With PET-MAD-S 1.6 (machine-learned potential), we obtain for B2 W0.5Mo0.5 a bulk modulus K of 219 GPa.